Simulation summary

TASK gives a Si vacancy near the interface of SiO2 on Si(001) under 1.5% biaxial compression (site with 4 bonded Si neighbours, 7.7 Å into Si from interface 1) (remark: one site in one model; one charge is only metastable; the same calculation in HSE06 missed its lab check) an E(+2/+1) − EV, with EV of Si of -0.53 eV and an E(+1/0) − EV, with EV of Si of -0.27 eV.